- Al4SiC4 in P6_3mc, No. 186, C_i: r²SCAN with HSE06 band edges (remark: further charges may be stable) number of unpaired electrons (q = +4) 0.00, number of unpaired electrons (q = +1) 1, number of unpaired electrons (q = -2) 0.00
- LiB13C2 in Imma, C vacancy: r²SCAN with HSE06 band edges number of unpaired electrons (q = +2) 0.00, number of unpaired electrons (q = +1) 1, number of unpaired electrons (q = 0) 0.00, number of unpaired electrons (q = -1) 1, number of unpaired electrons (q = -2) 0.00